First-principles data

## unsupported 4-cation-layer (010) slab cleaved from ferroelectric o-ZrO$_{2}$ (Pca21), polar axis c, with 2 × (O replaced by 2 F) on each face per 27 Å² cell
r2SCAN+rVV10 results
remark: not checked against measurements; it may have no barrier to the lower form; only metastable
longitudinal surface stress along the 5.08 Å edge of the surface cell (negative if compressive): 0.43 N/m
in-plane surface stress normal to the 5.08 Å lattice vector (positive = tensile): 1.41 N/m
absolute in-plane shear surface stress parallel to the 5.08 Å cell edge: 0.00 N/m